Computed values

As4Cu4HSi4Zr4 (space group P4mm), without spin polarization by r2SCAN => formation enthalpy -0.56 eV per atom
Ag8Cu8RhSe32Sn7Zn8 (space group C2) by r²SCAN+rVV10 => formation enthalpy -0.40 eV per atom
O3ScY (space group Ibca) by r2SCAN => formation enthalpy -3.83 eV per atom
Bi4Rb2Se7 (space group P2_1/m) by r2SCAN => formation enthalpy -0.74 eV per atom
Co5GeMn6 (space group P3m1) by r2SCAN => formation enthalpy -0.19 eV per atom
F6NNbO2 (space group Cmmm) by r²SCAN+rVV10 => formation enthalpy -2.30 eV per atom
Sr4CaO5 (space group R-3m) by r2SCAN => formation enthalpy -3.02 eV per atom
rock-salt CaO by r²SCAN0 => formation enthalpy -3.21 eV per atom; vs measured: formation enthalpy -636 kJ/mol, or -3.3 eV/atom (298 K)